| crystal | symmetry | system | functional | remark | result |
|---|---|---|---|---|---|
| isolated neutral Na–Cl diatomic system | - | lowest electronic state found, relative to the separate atoms | scalar-relativistic r2SCAN | not checked against measurements | interaction energy at a separation of 1.5 Å 5.381 eV; interaction energy at a separation of 1.6 Å 2.164 eV; interaction energy at a separation of 1.8 Å -1.693 eV; interaction energy at a separation of 2 Å -3.426 eV |
| bare (111) face of Al | - | recoil ejection of Al from the surface, kick 25° from the outward normal at a random open azimuth to the Al atom, which has 9 Al-Al bonds to the surface and is outermost, 0.83 nm² cell at 0 K, one trajectory after a recoil of 5.38 eV | r2SCAN molecular dynamics | - | magnetization integrated over the atomic spheres of the Al at 75.45 fs 0.00 μB; magnetization integrated over the atomic spheres of the Al at 92.78 fs 0.00 μB; magnetization integrated over the atomic spheres of the Al at 115.39 fs 0.09 μB; magnetization integrated over the atomic spheres of the Al at 140.2 fs 0.12 μB |
| ZnInGaO4 | R3m | Zr on In's site, ordered model, charge +1, no free-carrier scattering, 1e20 defects/cm³ | PBEsol (partly with r2SCAN force constants) + T-matrix and Boltzmann transport | the same calculation in r2SCAN missed its lab check on dopants that give free carriers; the defect's scattering is probably a little low; the change in the bonds probably reaches beyond the atoms calculated; the real, disordered material conducts heat much less well | mean phonon relaxation rate due to defect scattering at 0.5 THz 0.0031 ns⁻¹; mean phonon relaxation rate due to defect scattering at 1 THz 0.050 ns⁻¹; mean phonon relaxation rate due to defect scattering at 1.5 THz 0.30 ns⁻¹; mean phonon relaxation rate due to defect scattering at 2 THz 1.6 ns⁻¹; mean phonon relaxation rate due to defect scattering at 3 THz 14 ns⁻¹; mean phonon relaxation rate due to defect scattering at 4 THz 29 ns⁻¹ |
| polar orthorhombic (Pca21) HfO2 with Gd on 12.5% of the cation sites and compensating vacancies on 3.12% of the O sites | - | (001) film at 0% biaxial strain, one quasi-random Hf28Gd4O62 cell, single domain, axis 1 the long one and 3 along the polarization as counted from fluorite | DFT (PBEsol) | not checked against measurements | second-order elastic constant C44 75 GPa; second-order elastic constant C55 57 GPa; second-order elastic constant C66 100 GPa |
| cyclo[CH2CH2CH2CH2CH] adsorbed on Co(0001) | - | - | rev-vdW-DF2 | this method missed its lab check | formation energy ΔEf with respect to gaseous CH₄ and H₂ 3.49 eV |
| polar orthorhombic (Pca21) HfO2 with Se on 6.25% of the anion sites | - | stress-free, Hf32O60Se4 cell, uniform polarization reversal with oxygen crossing the cation planes, through Pbcm | r2SCAN+rVV10 | this method missed its lab check; real films switch at far lower fields | intrinsic Ec from the steepest slope of the path (forward) 9.3 MV/cm; intrinsic coercive field from max. dE/dP along the path, backward switching 9.0 MV/cm |
| Ta₂O₅ with an amorphous structure | - | reaction Ta-O + NH3 → Ta-NH2 + H-O of one molecule with one Ta-O bond, at one 1.92 Å bond picked for a low product, with the attacked Ta bonded to 5 O, and the leaving O to 2 Ta at an angle of 153° to the bond | r2SCAN+rVV10 | a learned potential made the glass | ΔZPE of the pre-reaction complex (vs. free molecule + bare glass) 0.16 eV |
| amorphous indium gallium zinc oxide with an atomic ratio of In:Ga:Zn = 1:3:2 | - | O atom (bonded to 1 In, 1 Ga and 1 Zn; 3.60 Å from the defect) at interstitial H (charge +1; as a hydroxyl; nearest metals Ga at 2.4 Å, Ga at 2.5 Å, Ga at 2.5 Å, Ga at 2.7 Å and In at 3.2 Å) | LAK on r2SCAN geometries | such values missed their lab check; a learned potential made the glass | oxygen-17 quadrupolar coupling C_Q -5.22 MHz |